Simulation summary

Q: What does r²SCAN give for tetragonal ScCuAu$_4$ (P4/mmm)?
A: The Sc 3d orbital occupancy per atom is 1.9, the normalized first moment of the occupied Sc 3d projected density of states about E$_F$ is -2.96 eV, the Cu 3d orbital occupancy per atom is 9.8, the normalized first moment of the occupied Cu 3d projected density of states about E$_F$ is -2.38 eV, the Au 5d orbital occupancy per atom is 9.7 and the normalized first moment of the occupied Au 5d projected density of states about E$_F$ is -4.79 eV.

Q: What does r2SCAN+U give for rhombohedral CuNi$_2$Fe$_3$(PO$_4$)$_6$ (R3)?
A: The P 3p orbital occupancy per atom is 1.0, the normalized first moment of the occupied P 3p projected density of states about E$_F$ is -5.13 eV, the O 2p orbital occupancy per atom is 5.1 and the normalized first moment of the occupied O 2p projected density of states about E$_F$ is -3.00 eV.

Task: estimate the r²SCAN result for orthorhombic Sc$_2$ZrPdCu$_2$Al$_3$ (Amm2).
Answer: Cu 3d orbital occupancy per atom 9.6, normalized first moment of the occupied Cu 3d projected density of states about E$_F$ -3.42 eV, Al 3p orbital occupancy per atom 2.5 and normalized first moment of the occupied Al 3p projected density of states about E$_F$ -2.75 eV

Q: What does r²SCAN give for monoclinic Ce$_5$AcN$_6$ (C2/m)?
A: The Ce 5d orbital occupancy per atom is 1.6, the normalized first moment of the occupied Ce 5d projected density of states about E$_F$ is -2.75 eV, the Ce 4f orbital occupancy per atom is 1.0, the normalized first moment of the occupied Ce 4f projected density of states about E$_F$ is -0.92 eV, the Ac 6d orbital occupancy per atom is 1.4 and the normalized first moment of the occupied Ac 6d projected density of states about E$_F$ is -2.44 eV.